First-principles data

crystal & symmetry & system & functional & remark & result & lab value \\
\hline
hexagonal ordered W0.8Mo0.2C & P-6m2, No. 187 & - & r2SCAN-L & - & near-Fermi-level density of states (DOS, window half-width ≈ 0.2 eV) 0.151 states/eV per atom & - \\
monoclinic TiAu4Ag & C2/m, No. 12 & - & DFT (r2SCAN) & doubtful: the cells may differ in a second way, such as a distortion that only some of them made, so their differences needn't come from the stated change & near-Fermi-level density of states (DOS, window half-width ≈ 0.2 eV) 0.586 states/eV per atom; free-carrier plasma energy averaged over all directions 4.428 eV; direction-averaged resistivity scaling figure of merit (ρ0λ) 13.26 10⁻¹⁶ Ω m² & - \\
2H-TaS2 & P63/mmc & -1.5% uniaxial strain along [1-100] & HSE06+D3(BJ) & - & near-Fermi-level density of states (DOS, window half-width ≈ 0.2 eV) 0.585 states/eV per atom; energy relative to the unstrained structure 2.555 meV atom⁻¹; uniaxial stress (+ tensile, − compressive) -3.039 GPa & - \\
ZrGaTl2 & I4/mmm & - & DFT (LDA) & - & near-Fermi-level density of states (DOS, window half-width ≈ 0.2 eV) 0.324 states/eV per atom; average band velocity magnitude at EF 7.061 10⁵ m/s & - \\
tetragonal TiTaSb & I4/mmm, No. 139 & [001]–[110] shear strain: +1.8% & r2SCAN+SOC & - & near-Fermi-level density of states (DOS, window half-width ≈ 0.2 eV) 0.554 states/eV per atom; energy relative to the unstrained structure 0.795 meV atom⁻¹; shear stress component 0.730 GPa & - \\
CdTi & P-6m2 & on the lattice of MgTi & DFT-PBEsol & - & near-Fermi-level density of states (DOS, window half-width ≈ 0.2 eV) 0.774 states/eV per atom; free-carrier plasma energy averaged over all directions 3.251 eV; Drude plasma frequency for light polarized in the basal plane 3.930 eV; direction-averaged resistivity scaling figure of merit (ρ0λ) 19.52 10⁻¹⁶ Ω m²; (ρλ)_ab 13.53 10⁻¹⁶ Ω m² & - \\
tetragonal Ta3Li2 & I4/mmm, No. 139 & at the lattice parameters of Ta3Cu2 & DFT (r2SCAN) & - & near-Fermi-level density of states (DOS, window half-width ≈ 0.2 eV) 0.573 states/eV per atom & - \\
MoRh2Al & I4/mmm & - & DFT (LDA) & - & near-Fermi-level density of states (DOS, window half-width ≈ 0.2 eV) 0.983 states/eV per atom; average band velocity magnitude at EF 2.541 10⁵ m/s; maximum atom-resolved spin moment 0.000 μB & - \\
Ti3Cu2Zn & P4/mmm & on the lattice of Sc3Cu2Zn & hybrid DFT (HSE06) & - & near-Fermi-level density of states (DOS, window half-width ≈ 0.2 eV) 0.489 states/eV per atom; spin polarization P close to the Fermi level 1.59 %; maximum atom-resolved spin moment 1.033 μB & - \\
rhombohedral TiMo6 & R-3m, No. 166 & - & LDA (VWN) & - & near-Fermi-level density of states (DOS, window half-width ≈ 0.2 eV) 0.519 states/eV per atom & - \\
Y3AuZn2 & P-3m1 & - & WC & - & near-Fermi-level density of states (DOS, window half-width ≈ 0.2 eV) 0.811 states/eV per atom & - \\
tetragonal W2Ru & P4/mmm, No. 123 & at the lattice parameters of Ta2Ru & DFT (r2SCAN) & - & near-Fermi-level density of states (DOS, window half-width ≈ 0.2 eV) 1.352 states/eV per atom; free-carrier plasma energy averaged over all directions 4.174 eV; Drude plasma frequency for light polarized in the basal plane 4.456 eV; Drude plasma energy ħω_p along the c axis 3.543 eV; direction-averaged resistivity scaling figure of merit (ρ0λ) 9.409 10⁻¹⁶ Ω m²; (ρλ)_ab 8.088 10⁻¹⁶ Ω m² & - \\
Co2MnSn & Fm-3m & - & DFT (LDA) & - & near-Fermi-level density of states (DOS, window half-width ≈ 0.2 eV) 0.340 states/eV per atom; average band velocity magnitude at EF 5.087 10⁵ m/s; spin polarization P close to the Fermi level 67.57 %; maximum atom-resolved spin moment 3.012 μB & ordered moment = 3.6 μB (L2_1, for Mn) \\
HgMnSe2 & R3m & - & r2SCAN+rVV10 & not the ground state & near-Fermi-level density of states (DOS, window half-width ≈ 0.2 eV) 0.027 states/eV per atom; spin polarization P close to the Fermi level 84.02 %; maximum atom-resolved spin moment 4.521 μB & - \\
tetragonal Zr2CuAs4 & P-4m2, No. 115 & (001) plane strained biaxially by +0.75% & DFT (r2SCAN) & - & near-Fermi-level density of states (DOS, window half-width ≈ 0.2 eV) 0.215 states/eV per atom; energy relative to the unstrained structure 0.964 meV atom⁻¹; mean in-plane normal stress in the tension-positive convention 1.248 GPa & - \\
Ge3Si2C & I-4m2 & +1% biaxial strain in the (001) plane, other dimensions held & DFT (LDA) & - & near-Fermi-level density of states (DOS, window half-width ≈ 0.2 eV) 0.041 states/eV per atom & - \\
tetragonal BaPt2Cu2 & I4/mmm, No. 139 & - & r2SCAN+SOC & - & near-Fermi-level density of states (DOS, window half-width ≈ 0.2 eV) 0.395 states/eV per atom & - \\
hexagonal Mg2CoSn & P63/mmc, No. 194 & - & DFT (LDA) & - & near-Fermi-level density of states (DOS, window half-width ≈ 0.2 eV) 0.562 states/eV per atom & - \\
Lu2RuNi3 & R-3m & - & WC & - & near-Fermi-level density of states (DOS, window half-width ≈ 0.2 eV) 0.928 states/eV per atom & - \\
hexagonal ordered ScTe0.5Se0.5 & P-6m2, No. 187 & +4.5% uniaxial deformation along [0001], cell otherwise fixed & WC & - & near-Fermi-level density of states (DOS, window half-width ≈ 0.2 eV) 0.845 states/eV per atom; average band velocity magnitude at EF 2.681 10⁵ m/s & - \\
2H-niobium disulfide & - & (0001) plane strained biaxially by -1.2% & r2SCAN+rVV10 & - & near-Fermi-level density of states (DOS, window half-width ≈ 0.2 eV) 0.848 states/eV per atom; energy relative to the unstrained structure 4.434 meV atom⁻¹; mean in-plane normal stress in the tension-positive convention -3.150 GPa & - \\
Ti6CSb & R-3 & - & TM & - & near-Fermi-level density of states (DOS, window half-width ≈ 0.2 eV) 0.745 states/eV per atom & - \\
tetragonal ScTi3Ag4 & I4mm, No. 107 & - & DFT (r2SCAN) & - & near-Fermi-level density of states (DOS, window half-width ≈ 0.2 eV) 0.663 states/eV per atom & - \\
HfZrSe2Te2 & Pm & - & r2SCAN+D3(BJ) & - & near-Fermi-level density of states (DOS, window half-width ≈ 0.2 eV) 0.102 states/eV per atom & - \\
monoclinic PtAgCu2 & P2/m, No. 10 & - & DFT (r2SCAN) & - & near-Fermi-level density of states (DOS, window half-width ≈ 0.2 eV) 0.320 states/eV per atom; average band velocity magnitude at EF 7.744 10⁵ m/s; free-carrier plasma energy averaged over all directions 6.492 eV; direction-averaged resistivity scaling figure of merit (ρ0λ) 10.24 10⁻¹⁶ Ω m² & - \\
tetragonal Co4Pt5 & I4/mmm, No. 139 & - & LDA+SOC & - & near-Fermi-level density of states (DOS, window half-width ≈ 0.2 eV) 1.106 states/eV per atom; maximum atom-resolved spin moment 1.715 μB; max. abs. orbital moment on a single atom 0.056 μB & - \\
tetragonal Zr2MoAg & P4/mmm, No. 123 & - & DFT (LDA) & - & near-Fermi-level density of states (DOS, window half-width ≈ 0.2 eV) 0.815 states/eV per atom; average band velocity magnitude at EF 3.870 10⁵ m/s & - \\
rhombohedral TiTa4 & R-3m, No. 166 & - & TM & - & near-Fermi-level density of states (DOS, window half-width ≈ 0.2 eV) 1.545 states/eV per atom & - \\
tetragonal Ba3CaN2O & P4/mmm, No. 123 & - & DFT (LDA) & - & near-Fermi-level density of states (DOS, window half-width ≈ 0.2 eV) 0.738 states/eV per atom & - \\
orthorhombic NiInSn & Ima2, No. 46 & at the lattice parameters of AgInSn & DFT (LDA) & - & near-Fermi-level density of states (DOS, window half-width ≈ 0.2 eV) 0.734 states/eV per atom & - \\
orthorhombic ordered LaSb0.2P0.8 & Immm, No. 71 & - & OFR2 & - & near-Fermi-level density of states (DOS, window half-width ≈ 0.2 eV) 0.092 states/eV per atom & - \\
orthorhombic ScZr4Sn & Cmmm, No. 65 & - & DFT-PBEsol & - & near-Fermi-level density of states (DOS, window half-width ≈ 0.2 eV) 1.141 states/eV per atom; Hill shear modulus 37.51 GPa; Hill Young's modulus EH 98.98 GPa; ν_VRH 0.319; aggregate compressional wave velocity VP 4.605 km s⁻¹; transverse elastic wave velocity in the polycrystal 2.372 km s⁻¹ & - \\